DFT results

At the GAM level, RuGa2 (space group I4/mmm, No. 139) (remark: without LO-TO splitting) shows a highest zone-center phonon frequency of 268 cm-1.
According to r2SCAN, TaMo5 (space group P2/m, No. 10) (-1% uniaxial strain along [100]) (remark: without LO-TO splitting) has a highest zone-center phonon frequency of 276 cm-1.
At the PBEsol level, SiSn (space group P-6m2) (at 2 GPa) (remark: without LO-TO splitting) shows a highest zone-center phonon frequency of 453 cm-1.
According to HSE06, WNbC2 (space group Pmm2, No. 25) (on the lattice of WMoC2) (remark: without LO-TO splitting) has a highest zone-center phonon frequency of 708 cm-1.
According to PBEsol, SrGdO4 (space group Cm, No. 8) (remark: doubtful: the cells may be in different spin or electronic states, so their differences needn't come from the stated change; without LO-TO splitting) has a highest zone-center phonon frequency of 1048 cm-1.
At the HSE06 level, Sn7C (space group Pmm2) (+1.5% uniaxial strain along [001]) (remark: without LO-TO splitting) shows a highest zone-center phonon frequency of 518 cm-1.
At the CAM-B3LYP level, Sr2LaTaO6 (space group R-3, No. 148) (on the lattice of Ca2LaTaO6) (remark: without LO-TO splitting) shows a highest zone-center phonon frequency of 843 cm-1.
At the PET-OMAD-S (machine-learned potential) level, ZrNbVN3 (space group Cm, No. 8) (remark: without LO-TO splitting) shows a highest zone-center phonon frequency of 643 cm-1.